DFT results

[GGA-PBE] MgGeN2 (R3m): a-axis length = 3.234 Å, cell parameter along the c axis = 16.33 Å, mass per unit volume = 4.208 g/cm³, mean distance to the closest neighbouring atom = 1.893 Å, distance from magnesium to the closest atom in its first coordination shell = 2.008 Å, maximum first-shell bond length around magnesium = 2.164 Å [measured: MgGeN2 (Pna21): density = 4.41 g/cm³ (X-ray density, X-ray powder diffraction)]
[GGA-PBE] ScBiAl₂O₆ (#146), uniaxial strain ∥ [1-100]: +1.6%: a-axis length = 5.328 Å, cell parameter along the c axis = 13.33 Å, mass per unit volume = 6.208 g/cm³, mean distance to the closest neighbouring atom = 1.972 Å, distance from oxygen to the closest atom in its first coordination shell = 1.881 Å, maximum first-shell bond length around oxygen = 2.360 Å
[PBE+U] Sr₂VAs₂O₉ (#9): a-axis length = 7.625 Å, lattice parameter b = 16.55 Å, cell parameter along the c axis = 7.009 Å, interaxial angle β in the conventional cell = 120.5 °
[GGA-PBEsol] LuAlO₃ (#161), -0.8% isotropic strain within the (0001) plane: a-axis length = 5.177 Å, cell parameter along the c axis = 12.83 Å, mass per unit volume = 8.359 g/cm³, mean distance to the closest neighbouring atom = 1.930 Å, distance from lutetium to the closest atom in its first coordination shell = 2.177 Å, strain along the (0001) plane normal = 0.686 % [measured: unstrained LuAlO3 (perovskite, Pnma): density = 8.34 g/cm³ (single crystal)]
[GGA-PBE] HfVN2 (Pmmm), -2.25% biaxial strain in the (001) plane: a-axis length = 3.029 Å, lattice parameter b = 3.064 Å, cell parameter along the c axis = 4.413 Å, mass per unit volume = 10.44 g/cm³, mean distance to the closest neighbouring atom = 2.154 Å, distance from nitrogen to the closest atom in its first coordination shell = 2.154 Å
[rev-vdW-DF2] CrPtSe₄ (#164): a-axis length = 3.679 Å, cell parameter along the c axis = 10.49 Å, mass per unit volume = 7.601 g/cm³, mean distance to the closest neighbouring atom = 2.516 Å
[GGA-PBE] W3Mn3B (Fd-3m): a-axis length = 11.21 Å
[GGA-PBEsol] RbLaCuO3 (Imm2): a-axis length = 3.659 Å, lattice parameter b = 4.057 Å, cell parameter along the c axis = 12.30 Å, mass per unit volume = 6.110 g/cm³, mean distance to the closest neighbouring atom = 2.103 Å, distance from lanthanum to the closest atom in its first coordination shell = 2.231 Å